At the HSE06 level, C6H18Cl2N2O2Zn [P2_1, #4] shows a computed band gap of 6.56 eV.
According to r²SCAN, Nb4Mo3Ru [Pmmm, #47] has a volume per atom of 16.5 A^3/atom.
According to r²SCAN, ScPtZn [Cmcm, #63] has a Zn quadrupolar coupling magnitude of 25.0 MHz and a highest zero-field quadrupole resonance frequency of the Zn nuclei of 7.33 MHz.
At the HSE06 level, LiCl2 [P-1, #2] shows a computed band gap of 4.15 eV.